Task: estimate the HSE06 result for a La-for-Zr substitution (LaZr) in monoclinic hafnium zirconate (HfZrO4) (Pc, no. 7) (polar orthorhombic phase, Hf and Zr in alternate (001) planes, charge +2, spin 3/2, about C1 symmetry, nucleus: La with 8 O at 2.29 to 2.91 Å, part of the defect, 4.7 Å from the atom with the most spin) (remark: a lower, rearranged state exists; the ground state is unsure; the defect's images may have set the spin's place; the isotropic part lacks core polarization).
Answer: smallest-magnitude principal value of the ¹³⁹La hyperfine tensor 27.1 MHz, lanthanum-139 principal hyperfine constant A2 (second largest in magnitude) 36.9 MHz and principal ¹³⁹La hyperfine coupling of largest magnitude 74.1 MHz

Q: What does r2SCAN give for an O atom (bonded to 3 Ga; 3.79 Å from the defect) at interstitial H (charge +1; as a hydroxyl; nearest metals Ga at 2.4 Å, Ga at 2.5 Å, Ga at 2.7 Å, Ga at 3.1 Å and Ga at 3.3 Å) in non-crystalline Ga2O3 (remark: not checked against measurements; a learned potential made the glass; includes a lasting rearrangement of the glass; without the cell's charged background, about 0.2 eV higher per unit of positive charge; with the core hole its sign may differ)?
A: The O 1s binding energy shift without final-state effects, relative to the O average in the defect-free film is -0.62 eV and the O 1s binding energy shift in the initial-state approximation, relative to the same atom without the defect is 0.01 eV.

Task: estimate the RPBE ΔSCF on r²SCAN+rVV10 geometries result for an F atom (bonded to Mo; 4.3 Å above the adsorbate-free surface's top heavy atom; one of 2 alike) of intact adsorbed MoF6 on bare NiSi(010), in the setting Pnma, whose b is the shortest axis (coverage 0.89 per nm²) (remark: its lab check passed, but had no case like this; the thin slab distorts; the surface is metastable, as it has a lower form; partly dissociated, with a bond stretched by over 18%; at best metastable, as a reacted form is lower; a charge-transfer final state, so the main line may lie higher).
Answer: fluorine 1s electron binding energy below the Fermi level after calibration against a single experimental peak 683.99 eV

Task: estimate the CCSD(T) with measured sublimation enthalpies result for Ru(CH2CHCHCH2)(CO)3 (g) + 4 NH3 (g) = Ru (s) + 4 HCN (g) + 3 CO (g) + 7 H2 (g).
Answer: ΔrH(298 K) 7.98 eV

Q: What does CCSD(T)//ωB97X-D3(BJ) give for the gas-phase reaction e + AsOBr → AsBr + O⁺ + 2e (remark: not checked against measurements)?
A: The thermochemical threshold at 0 K is 18.66 eV.

Q: What does r²SCAN-D4//ωB97X-D3(BJ) give for gaseous MoMeCl3⁻ (quartet, anion of: trichloro(methyl)molybdenum) (remark: the doublet is spin-contaminated, so the true gap may differ much)?
A: The electronic energy of the doublet relative to the quartet is 0.56 eV.

Task: estimate the ωB97M-V//ωB97X-D3(BJ) result for the gas-phase dissociation SiCl(NCO)⁻ → Si(NCO)⁻ + Cl (remark: not checked against measurements).
Answer: reaction energy for dissociation at 0 K 4.48 eV

Task: estimate the HSE06 result for polar orthorhombic (Pca21) ZrO2 with Gd on 12.5% of the cation sites and F on 6.25% of the anion sites (stress-free, one quasi-random Zr28Gd4O60F4 cell) (remark: not checked against measurements; 4f levels left out).
Answer: calculated energy gap (counting any defect levels) 5.55 eV

Task: estimate the r²SCAN+rVV10 result for a 3-atom Fe cluster on monolayer WSe2 (lowest form found, unreacted with the surface) (remark: this method missed its lab check; rests on an intact structure that is metastable against reacting with the surface).
Answer: detachment energy of one atom to an isolated adatom 1.54 eV

Task: estimate the ωB97M-V//r²SCAN+rVV10 result for the reaction Hthd → thd* + H* (by O-H scission, opening one of the surface's Si-O bonds; Hthd = 2,2,6,6-tetramethyl-3,5-heptanedione (enol)) on methylated a-SiO2 (SiOCH model) with 2.8 Si-CH3 and 1.4 OH per nm² (1.45 nm² cell) (remark: r2SCAN+rVV10 missed its lab check on barriers; one patch of a glass that a learned potential made; the slab may have a lower form).
Answer: energy barrier with respect to the adsorbed state 1.45 eV and apparent barrier (transition state vs. separated reactants) 0.30 eV

Task: estimate the rev-vdW-DF2 result for Cl-precovered Mo(110) (7.1 Cl per nm²) with adsorbed CH3C(CH2)(CH3)N (1.12 nm² cell) (remark: this method missed its lab check on clean surfaces; the layer rearranges into a higher form than its reference, and a lower one may exist).
Answer: energy of formation from CH4(g), NH3(g) and H2(g) 2.72 eV and adsorption energy difference from the bare surface (positive if weaker) 1.61 eV

Task: estimate the ωB97X-D3(BJ) result for the vapor-phase conversion of NiCl2 and Si2H6 into NiHCl and SiH3SiH2Cl by exchange of ligands.
Answer: reacting Ni-Cl bond length in reactant 1 2.07 Å, Mayer's bond order for the reacting nickel-chlorine bond in the first-listed reactant 1.15, Hirshfeld atomic charge on nickel in reactant 1 0.41 e, second reactant's reacting Si–H bond length 1.49 Å, Mayer bond order (MBO) of the reactive Si–H bond in the second reactant 0.95 and second reactant's Hirshfeld charge on the reaction-site silicon atom 0.2 e

Q: What does HSE06 on r²SCAN geometries give for a Ga atom (bonded to 4 O; 3.01 Å from the defect) at an O vacancy holding two H (charge 0; as two H on metals; the missing O was bonded to 2 Ga and 1 Zn; nearest metals Ga at 1.8 Å, Zn at 1.9 Å, Ga at 2.2 Å, Zn at 3.2 Å and Ga at 3.2 Å) in amorphous Ga-Zn oxide (Ga:Zn = 1:1) (remark: such values missed their lab check; a learned potential made the glass)?
A: The ⁷¹Ga NMR quadrupolar coupling parameter C_Q is 15.6 MHz.

Task: estimate the rev-vdW-DF2//r²SCAN+rVV10 result for the reaction H2O(g) → O(surface) + H2(g) on O-covered Al(111) at a coverage of 14.5 O atoms/nm², starting from the clean surface (0.83 nm² cell) (remark: r2SCAN+rVV10 missed its lab check).
Answer: mean energy change of the reaction on going from zero to this coverage -2.43 eV

Task: estimate the PBEsol ΔSCF on r²SCAN+rVV10 geometries result for a C atom (bonded to H and 2 C; the 2nd highest in binding energy of 3 such; one of 2 alike) of gaseous phenol (isolated molecule).
Answer: C 1s core-electron binding energy (CEBE) relative to vacuum after calibration to a single measured line 290.21 eV and ΔBE(C 1s) vs. gas-phase CH4 (reference C bonded to 4 H) -0.63 eV

Q: What does ωB97M-V//ωB97X-D3(BJ) give for loss of CO from gas-phase Ru(CO)2(PF3)⁺ to form Ru(CO)(PF3)⁺ (remark: not checked against measurements; far from the other functionals)?
A: The reaction energy for dissociation at 0 K is 1.60 eV.

Task: estimate the r2SCAN result for Cu-segregated Mo(110)/Ru(0001) coincidence interface (one solute atom per 1.05 nm², matched at 15:16 surface cells, rotated by 24.7°, Ru strained by 3% and 0.9%) (remark: this method missed its lab check; an idealized interface, with no sites tried inside the Ru).
Answer: Rice-Wang strengthening energy per solute atom (positive = strengthening, negative = embrittling), solute remaining on the Mo surface -0.22 eV and change in work of separation per unit area (solute on the Mo fracture surface) -0.03 J/m²

Task: estimate the rev-vdW-DF2 result for the fragmentation of adsorbed Al(CH3O)I into AlI and CH3O adspecies on Al-terminated Al3Ta(110) (remark: this method puts whole depositions too far uphill; the surface itself rearranges).
Answer: reaction energy with each species adsorbed separately 0.62 eV

Task: estimate the r²SCAN+rVV10//rev-vdW-DF2 result for atomic Cl adsorbed on Al-terminated θ-CuAl2(001) precovered with 4.1 CH3 per nm² (1.46 nm² cell) (remark: the same calculation in rev-vdW-DF2 missed its lab check on clean surfaces; the surface itself rearranges).
Answer: adsorption energy (negative values indicate binding) -4.10 eV and adsorption energy difference from the bare surface (positive if weaker) -0.19 eV

Task: estimate the rev-vdW-DF2 result for Nb in place of one Ti atom 4.7 Å below the Si-terminated C54-TiSi2(111) surface (axes a < b < c) (remark: this method missed its lab check on pure metals; the clean surface is partly reconstructed; run without spin, though it may be magnetic).
Answer: Nb-for-Ti substitution energy vs. solid niobium and titanium 0.09 eV

Task: estimate the HSE06 on r²SCAN geometries result for an O atom (bonded to 2 In and 2 Zn at 1.98 to 2.18 Å) in indium zinc oxide (amorphous, 1 In per 1 Zn) (defect-free, quenched sample 3) (remark: such values missed their lab check; a learned potential made the glass).
Answer: oxygen-17 quadrupolar coupling C_Q 3.78 MHz

Q: What does r²SCAN-D4//ωB97X-D3(BJ) give for the gas-phase dissociative ionization e⁻ + Ti(NH2)(NMe2) → Ti(NMe2)⁺ + NH2 + 2 e⁻ (remark: not checked against measurements; a structure keeps a stray imaginary mode)?
A: The thermochemical threshold at 0 K is 9.87 eV.

Q: What does HSE06 give for a Sc interstitial (Sc_{i}) in c-elemental silicon (charge +2, spin 1/2, about C3v symmetry, nucleus: Si with 4 Si at 2.34 to 2.48 Å and 1 Sc at 2.83 Å, 2.83 Å from the atom with the most spin, mean of 3 alike) (remark: the isotropic part lacks core polarization)?
A: The Fermi-contact hyperfine coupling a for silicon-29 is -5.99 MHz and the ²⁹Si anisotropic HFCC A_aniso (A∥ = A_iso + 2A_aniso) is -7.84 MHz.

Q: What does B3LYP-D4/C-PCM with no outer waters give for [Y(NH3)(H2O)7]3+ in water (square antiprismatic, singlet)?
A: The highest vibrational wavenumber in the harmonic approximation is 3834 cm-1.